Computed values

AuSbSe₂ [P4mm, No. 99] | PBE+D3(BJ) | mass per unit volume: 8.186 g/cm³ | avg. NN distance r_NN: 2.643 Å | lattice parameter a: 5.112 Å | c-axis lattice parameter: 3.700 Å | avg. NN distance at the Se site (2 neighbors): 2.577 Å
RbTl₂Bi [Fm-3m, No. 225] | PBE | mass per unit volume: 8.193 g/cm³ | avg. NN distance r_NN: 3.591 Å | lattice parameter a: 8.292 Å | avg. NN distance at the Rb site (8 neighbors): 3.591 Å
Si₄Sb₃Br₃ [P2₁/m, No. 11] | rev-vdW-DF2 | mass per unit volume: 4.031 g/cm³ | avg. NN distance r_NN: 2.504 Å | lattice parameter a: 10.38 Å | length of lattice vector b: 4.012 Å | c-axis lattice parameter: 14.57 Å | lattice parameter β (conventional cell): 103.1 °
MgZn₂O₃ [Cm, No. 8], ordered, space group Cm, 44% unlike pairs | PBEsol | mass per unit volume: 4.747 g/cm³ | avg. NN distance r_NN: 1.969 Å | lattice parameter a: 11.77 Å | length of lattice vector b: 3.258 Å | c-axis lattice parameter: 7.639 Å | lattice parameter β (conventional cell): 104.1 °